{"formula": "amorphous InGaZnO4 (cooled at 270 K/ps)", "case": "O atom (bonded to 2 In and 1 Ga; 2.73 Å from the defect) at an O vacancy (charge +2; the missing O was bonded to 1 In and 2 Ga; nearest metals Ga at 1.6 Å, Ga at 2.1 Å, In at 2.3 Å, In at 3.3 Å and Zn at 3.6 Å)", "xc": "LAK on r2SCAN geometries", "remark": "such values missed their lab check; a learned potential made the glass; includes a lasting rearrangement of the glass", "¹⁷O quadrupolar coupling constant C_Q [MHz]": 3.34}